DFT results

Within optPBE-vdW, AgCu₂O₄ in Imma (remark: doubtful: it includes the strain energy of another functional's geometry) is found to have an E_rel (reference: P1̄ ordering, 67% unlike pairs) of 48.97 meV/atom.